First-principles data

Q: What does PBEsol on rescaled r2SCAN geometries give for the Al-Ru pair (Al on Cu's site and Ru on Cu's site) in Cu (space group Fm-3m) (108-site supercell, 4.41 Å apart, on lattice sites 4.37 Å apart, sharing 2 host neighbours) (remark: the same calculation in r2SCAN missed its lab check on indium's pairs in Cu and Ag)?
A: The pair binding energy (positive when binding is favorable) is 0.057 eV.